Simulation summary

r²SCAN+rVV10 on rescaled r²SCAN geometries run on tungsten (W) in Pm-3n, No. 223, S_i diffusion (remark: not checked against measurements) finished: migration barrier for 3D diffusion without ZPE correction = 0.88 eV, 3D diffusion barrier with r2SCAN zero-point correction = 0.85 eV